First-principles data

| Crystal | Symmetry | Method | Calculated electronic band gap [eV] |
|---|---|---|---|
| Na₄TeO₅ | #2 | HSE | 4.03 |